Te at the Σ5 symmetric tilt grain boundary on the (210) plane with [001] tilt axis in fcc Cu (lowest-energy site, one solute atom per 0.86 nm²) was studied in r²SCAN, where its shortest Te-Cu distance from the solute equals 2.71 angstrom, its q_Bader of the Te solute equals -0.15 e and its atomic volume of the Te solute (Voronoi) equals 15.0 Å^3.